{"compound": "H diffusion along the (11-21)[1-100] symmetric tilt grain boundary in hcp Ru", "method": "RPBE", "remark": "the same calculation in r2SCAN missed its lab check", "E_seg relative to the most stable bulk Ru site (negative = bound) [eV]": 0.01}
{"compound": "unterminated amorphous Al2O3", "system": "one impact of a neutral 15 eV Ar atom, 0° incidence, targeted 0.1 Å from the highest atom, which is O, passing 0.10 Å from O level with the top and 1.49 Å from Al 0.5 Å under the top, 0 K slab, z positive into the surface from the host's highest atom", "method": "r2SCAN molecular dynamics", "remark": "one trajectory, not a mean; a learned potential made the glass", "depth of the incident particle at 97.1 fs [Å]": -0.46, "depth of the incident particle at 138.9 fs [Å]": -0.65, "depth of the incident particle at 180.9 fs [Å]": -0.98, "depth of the incident particle at 222.9 fs [Å]": -1.33, "depth of the incident particle at 264.9 fs [Å]": -1.67, "depth of the incident particle at 306.9 fs [Å]": -2.00}
{"compound": "dissociative electron capture by gaseous Fe(CO)4(N2) to form the Fe(CO)4⁻ anion and neutral N2", "method": "PBE0-D3(BJ)//ωB97X-D3(BJ)", "remark": "not checked against measurements; the double hybrid and the other functionals disagree", "reaction threshold energy from thermochemistry at 0 K [eV]": -1.71}
{"compound": "(2×2)-O_fcc/Pt(111) at θ_O = 0.25", "system": "Ru atom (in C8H10O2Ru; bonded to 6 C, and to O of the surface) of the adsorbed product of the step Ru(dmbd)(CO)3 → Ru(dmbd)(CO)2* + CO* (dmbd = 2,3-dimethylbutadiene), adsorbate coverage of 0.94 per nm²", "method": "RPBE ΔSCF on r2SCAN+rVV10 geometries", "remark": "not checked against measurements; the program warned about the relaxation's electronic state; the product may have lower forms; less sure for a transition metal in a compound", "core-level Ru 3d5/2 binding-energy shift (relative to Ru bonded to 7 C in gaseous Ru(dmbd)(CO)3, after adding the adsorbate-free surface's work function) [eV]": -1.13}
{"compound": "ZB GaN containing 4.17% strontium and 4.17% silicon (cation basis)", "system": "stress-free, Ga44Sr2Si2N48 SQS supercell, one configuration", "method": "LDA", "remark": "not checked against measurements", "energy above the wurtzite phase [meV per formula unit]": 29.2}
{"compound": "a-InGaZnO (In:Ga:Zn = 1:4:1)", "system": "O atom (bonded to 3 Ga; 2.71 Å from the defect) at interstitial H (charge -1; as H on metal; nearest metals Ga at 1.7 Å, Ga at 1.8 Å, Ga at 2.7 Å, Ga at 2.9 Å and Zn at 3.2 Å)", "method": "r2SCAN", "remark": "not checked against measurements; a learned potential made the glass; usually not the lowest form at this charge; without the cell's charged background, about 0.2 eV higher per unit of positive charge; with the core hole its sign may differ", "initial-state ΔBE(O 1s) vs. the O mean in the defect-free film [eV]": 0.42, "initial-state contribution to the O 1s binding energy shift, referenced to the same atom with no defect present [eV]": 0.04}
{"compound": "the reaction Pt(CH3)2(cod)(g) → Pt(s) + 11/2 C(s) + 9/2 CH4(g)", "system": "cod: 1,5-cyclooctadiene", "method": "rev-vdW-DF2", "remark": "this method missed its lab check, putting depositions too far uphill", "electronic energy of reaction [eV]": -4.50, "reaction Gibbs energy at 200 °C with all gaseous species at partial pressures of 1 bar [eV]": -6.96, "reaction Gibbs energy at 300 °C with all gaseous species at partial pressures of 1 bar [eV]": -7.41, "reaction Gibbs energy at 400 °C with all gaseous species at partial pressures of 1 bar [eV]": -7.86}
{"compound": "bilayer of GaSe-type Ga2SSe (S-Ga-Ga-Se from the bottom) on PtSe2 in AbC AccA stacking", "system": "anion positions in capital letters, lowest plane first, strained to remove the lattice mismatch", "method": "HSE06-D3(BJ) on r2SCAN+rVV10 geometries", "remark": "not checked against measurements", "Δφ (electrostatic potential in vacuum, above minus below) [mV]": 329.2}
{"compound": "MoS2", "system": "recoiling S atom, 2H polytype, bonded to 3 Mo, 150-atom cell at 0 K, at r2SCAN+rVV10's lattice, kicked along [0.7 0.3 -1 0.48], 31° from pointing at a bonded neighbour, on a line that passes 0.8 Å from the S atom 4.4 Å ahead, one trajectory after a recoil of 51.4 eV", "method": "HSE06 on r2SCAN geometries", "remark": "not checked against measurements", "excess energy of the relaxed damaged cell over the undamaged cell [eV]": 6.20}
{"compound": "aqueous reaction in which water, with the aid of HF, breaks the Si-Br bond on post-halogen-etch silicon (modeled as the cluster Si(SiH3)3-Br)", "system": "1 M etchant, 3 more waters treated explicitly, associative channel", "method": "LC-ωPBE-D3(BJ)/SMD//B3LYP-D4", "remark": "this method missed its lab check; no saddle was found, so a constrained structure stands in for it", "Gibbs free energy of the first transition state (Si-O bond formation) relative to the separated reactants at 25 °C [kJ/mol]": 37.9}
{"compound": "Ca-doped polar orthorhombic HfO2 (Pca2₁) with Ca on 6.25% of cation sites and charge-compensating vacancies on 3.12% of O sites", "system": "(001) film biaxially strained by 0%, one Hf30Ca2O62 SQS, P reversal in 32 f.u., lowest path found, path unconstrained", "method": "r2SCAN", "remark": "not checked against measurements; the path passes a structure below both polar states", "energy barrier to polarisation reversal, ΔEb [meV per formula unit]": 30.4}
{"compound": "gas-phase ion-pair formation e⁻ + PdCp2 → PdCp⁺ + Cp⁻ + e⁻", "method": "PBE0-D3(BJ)//ωB97X-D3(BJ)", "remark": "not checked against measurements; a ground state's spin is unsure", "reaction threshold energy from thermochemistry at 0 K [eV]": 7.59}
{"compound": "rhombohedral GaInZnO4", "space_group": "R3m", "system": "Co replacing In", "method": "r2SCAN", "Bader charge on Co for defect charge state q = +1 [e]": 1.70, "Bader charge on Co for defect charge state q = 0 [e]": 1.51, "Bader charge on Co for defect charge state q = -1 [e]": 1.38}
{"compound": "wet-etch step in which aqueous OH⁻ breaks the Al-O bond of the Al2O3 cluster model AlF2(H2O)-OAl(OH)2(H2O)", "system": "3 more waters included explicitly, 1 mol dm⁻³ etchant, proceeds by hydrolysis", "method": "ωB97M-V/C-PCM//B3LYP-D4", "remark": "this method missed its lab check; includes the metal's uptake of water; the metal may hold too few waters; forms with a further bridge, which can be much lower, were left out", "complexation free energy at 25 °C (reactant complex minus separated reactants) [kJ/mol]": -85.4}
{"compound": "elementary step BH3* → BH2* + H* on N(CH3)2-covered Mo(110) with 4.5 preadsorbed N(CH3)2 per nm²", "system": "surface cell area 1.12 nm²", "method": "RPBE//rev-vdW-DF2", "remark": "the layer rearranges into a higher form than its reference, and a lower one may exist", "forward barrier Ea,fwd, referenced to the adsorbed reactant [eV]": 0.13, "reverse barrier referenced to the products adsorbed separately [eV]": 0.39, "ΔETS relative to the clean surface (gas-phase reference for both) [eV]": 0.78}
{"compound": "initially clean GaN(10-10) after adsorption of 8.1 H atoms per nm²", "system": "0.99 nm² surface cell", "method": "r2SCAN+rVV10", "remark": "from a provisional projection", "initial mean ICOHP of intact Ga–N backbonds, surface Ga later bonded to 1 added H [eV]": -6.69, "final-state average ICOHP of the unbroken back bonds to N of surface Ga atoms having 1 added H neighbours [eV]": -5.23}